1. VF2 (Pmn2_1), temperature: 300: r2SCAN+U (remark: without scattering by spins) lattice thermal conductivity in its best direction at 300 K by the Boltzmann equation in r2SCAN+U 14.44 W/(m K), mean lattice thermal conductivity with one isotope of each element at 300 K by the Boltzmann equation in r2SCAN+U 7.71 W/(m K), lattice thermal conductivity along a at 300 K by the Boltzmann equation in r2SCAN+U 14.44 W/(m K), lattice thermal conductivity along b at 300 K by the Boltzmann equation in r2SCAN+U 3.34 W/(m K), lattice thermal conductivity along c at 300 K by the Boltzmann equation in r2SCAN+U 5.33 W/(m K)
2. MgAlSiP3 (C222), temperature: 300, mass of: Si, mass: 72.6: Boltzmann equation in r2SCAN, with Si's mass set to 72.6 mean lattice thermal conductivity at 300 K by the Boltzmann equation in r2SCAN, with one element's mass changed 27.48 W/(m K), lattice thermal conductivity in its best direction at 300 K by the Boltzmann equation in r2SCAN, with one element's mass changed 31.69 W/(m K), lattice thermal conductivity in its worst direction at 300 K by the Boltzmann equation in r2SCAN, with one element's mass changed 24.73 W/(m K), ratio of the best direction's lattice thermal conductivity to the worst's at 300 K by the Boltzmann equation in r2SCAN, with one element's mass changed 1.28, mean lattice thermal conductivity with one isotope of each element at 300 K by the Boltzmann equation in r2SCAN, with one element's mass changed 28.14 W/(m K), mean width of the phonons, as a share of their frequency, at 300 K by the Boltzmann equation in r2SCAN, with one element's mass changed 0.49 %